{"compound": "KCNS", "space_group": "Pbcm", "system": "(010) surface, 13.1 Å film", "method": "HSE06@PBE", "electron affinity [eV]": 1.31}
{"compound": "CdSnCl6", "space_group": "R-3, no. 148", "system": "(11-20)-oriented surface, 9.4 Å thick layer", "method": "HSE12", "electron affinity [eV]": 5.90}
{"compound": "FrPbBi", "space_group": "Imm2", "system": "(100) surface, 10.3 Å film", "method": "PBEsol", "electron affinity [eV]": 2.82}
{"compound": "SnGeBi4Se8", "space_group": "Cm", "system": "sheet, 1 layer", "method": "HSEsol", "remark": "doubtful", "electron affinity [eV]": 5.85}
{"compound": "CoC4N2H4Cl2", "system": "sheet", "method": "TASK", "electron affinity [eV]": 3.99}
{"compound": "AsS2", "system": "V_S^{0} defect (next to 2 As) in a sheet, periodic cell with 30 atoms", "method": "HISS", "remark": "doubtful", "electron affinity [eV]": 3.52}
{"compound": "ordered Mg0.4Cd0.4Zn0.2S", "space_group": "Cm, no. 8", "system": "(010)-oriented surface, 8.0 Å thick layer", "method": "vdW-DF3-opt2", "electron affinity [eV]": 4.09}
{"compound": "Pb2STe", "space_group": "R3m", "system": "(11-20) surface, 10.6 Å film", "method": "LDA", "electron affinity [eV]": 3.86}
{"compound": "HfVO4", "space_group": "P2/c", "system": "(010) surface, 15.3 Å film", "method": "HSE06", "electron affinity [eV]": 4.91}
{"compound": "LuNbO4", "space_group": "C2/m, no. 12", "system": "(001)-oriented surface, 13.5 Å thick layer", "method": "vdW-DF-cx", "electron affinity [eV]": 3.92}
{"compound": "PdF3", "space_group": "P321, no. 150", "system": "(10-10)-oriented surface, 6.3 Å thick layer", "method": "r²SCAN", "electron affinity [eV]": 8.03}
{"compound": "WTe2", "space_group": "P-6m2, no. 187", "system": "ultrathin sheet, 1 monolayer", "method": "HSE06", "electron affinity [eV]": 3.50}
{"compound": "Ba2PbF6", "space_group": "Immm, no. 71", "system": "(100)-oriented surface, 8.6 Å thick layer", "method": "HISS", "electron affinity [eV]": 0.57}
{"compound": "NbVO5", "space_group": "P21/m, no. 11", "system": "(010)-oriented surface, 7.4 Å thick layer", "method": "PBEsol", "electron affinity [eV]": 5.02}
{"compound": "PdSnSe4", "system": "sheet", "method": "vdW-DF-C09", "electron affinity [eV]": 5.20}
{"compound": "ordered AlP0.25As0.75", "space_group": "P3m1, no. 156", "system": "(11-20)-oriented surface, 6.0 Å thick layer", "method": "PBEsol", "electron affinity [eV]": 4.54}
{"compound": "Ga4BNP4", "space_group": "Cm, no. 8", "system": "(010)-oriented surface, 5.4 Å thick layer", "method": "OFR2", "electron affinity [eV]": 4.83}
{"compound": "RbKCdO2", "space_group": "I4mm", "system": "(100) surface, 8.0 Å film", "method": "HSE06", "electron affinity [eV]": 1.21}
{"compound": "ZnPS3", "space_group": "R-3, no. 148", "system": "ultrathin sheet, layer count 4", "method": "HSE06+D3", "electron affinity [eV]": 3.43}
{"compound": "CsO3", "space_group": "P21/c, no. 14", "system": "(001)-oriented surface, 7.7 Å thick layer", "method": "HSE06", "remark": "doubtful: this k-mesh is coarse for a metal", "electron affinity [eV]": 3.35}
{"compound": "Li4SrAs2", "space_group": "R-3m, no. 166", "system": "(11-20)-oriented surface, 6.6 Å thick layer", "method": "r²SCAN", "electron affinity [eV]": 3.04}
{"compound": "Na3BrI2", "space_group": "Immm, no. 71", "system": "(010)-oriented surface, 9.4 Å thick layer", "method": "HSEsol", "electron affinity [eV]": 1.98}
{"compound": "Pb2Bi2S5", "space_group": "P-3m1, no. 164", "system": "ultrathin sheet, 1 monolayer", "method": "rev-vdW-DF2", "electron affinity [eV]": 5.44}
{"compound": "KInSbH", "space_group": "R3m", "system": "(11-20) surface, 9.1 Å film", "method": "HSE06", "electron affinity [eV]": 2.62}
{"compound": "ZrSnS4", "space_group": "C2/m", "system": "sheet, 1 layer", "method": "rev-vdW-DF2", "electron affinity [eV]": 5.48}
{"compound": "Cu2CrSe4", "space_group": "I-42m", "system": "sheet, 3 layers", "method": "HISS", "electron affinity [eV]": 4.46}
{"compound": "ordered Cd0.2Zn0.8S", "space_group": "Imm2, no. 44", "system": "(010)-oriented surface, 9.6 Å thick layer", "method": "HISS", "electron affinity [eV]": 3.33}
{"compound": "LaCuS2", "space_group": "Pnma", "system": "(100) surface, 7.2 Å film", "method": "PBEsol", "electron affinity [eV]": 3.18}
{"compound": "LaVO4", "space_group": "I41/a, no. 88", "system": "(001)-oriented surface, 11.9 Å thick layer", "method": "mTASK", "electron affinity [eV]": 2.88}
{"compound": "GeSe", "system": "Al substituting for Ge in a sheet, 3.7% Al", "method": "PBEsol", "remark": "doubtful", "electron affinity [eV]": 3.83}
{"compound": "CsAuTe", "space_group": "Pmma, no. 51", "system": "(001)-oriented surface, 21.8 Å thick layer", "method": "HSE03+SOC", "electron affinity [eV]": 2.07}
{"compound": "PtS2", "space_group": "R-3m, no. 166", "system": "ultrathin sheet, layer count 2", "method": "HSEsol", "electron affinity [eV]": 4.47}